At the DFT-r2SCAN level, an O atom (neighbours Ga at 1.91 Å (which has 4 O), In at 1.99 Å (4 O), In at 2.04 Å (5 O); 2.8 Å from the defect) at an O vacancy holding one H (charge +1; as H on metal; the missing O was bonded to 2 In and 1 Ga; nearest metals Ga at 1.8 Å, In at 2.3 Å, In at 2.7 Å, Zn at 3.2 Å and In at 3.5 Å) in amorphous InGaZnO4 with a low mass density of 4.75 g cm⁻³ (remark: such values missed their lab check; a learned potential made the glass) shows a quadrupole coupling C_Q of ¹⁷O of 5.29 MHz and a field-gradient asymmetry η of 0.35.